| compound | symmetry | case | method | remark | carbon-13 contact hyperfine coupling [MHz] | dipolar part of the ¹³C hyperfine interaction, (A∥ − A_iso)/2 [MHz] | spin-up minus spin-down electron count in the atom's Voronoi cell [electrons] |
|---|---|---|---|---|---|---|---|
| 3C-SiC | F-43m | O on C's site next to a vacancy of Si, 3C polytype, charge -1, spin 1/2, about Cs symmetry, nucleus: C with 3 Si at 1.78 to 1.80 Å, 3.31 Å from the atom with the most spin, mean of 2 alike | PBEsol on HSE06 geometries | not a gapped ground state in this method | 59.7 | 19.4 | 0.232 |